{"compound": "zinc-blende GaN", "space_group": "F-43m", "system": "at 4.5 GPa", "method": "GGA-PBE", "computed minimum direct energy gap [eV]": 1.727, "expt.": "GaN (zincblende, F-43m) at ambient pressure: band gap = 3.3 eV (0 K)"}
{"compound": "Ti₄Si₃C", "space_group": "Fmmm, no. 69", "method": "PET-MAD-S 1.6 (machine-learned potential)", "remark": "without LO-TO splitting", "highest Γ-point phonon frequency [cm-1]": 458}
{"compound": "indium sulfide", "space_group": "R3̄, no. 148", "method": "GGA-PBE", "lowest optical phonon frequency at Γ (imaginary shown as negative) [cm-1]": 57.50}
{"compound": "Ga₂AlPAs₂", "space_group": "Cm, no. 8", "system": "biaxial ε_∥ = -2%, (001) plane", "method": "HSE06@PBE", "computed bandgap energy [eV]": 1.86}